Calculated properties

[r²SCAN+D3(BJ)] W2Se3Te [P-6m2]: atomic volume = 22 A^3/atom
[SCAN+rVV10] monoclinic CsHF [#12]: atomic volume = 22 A^3/atom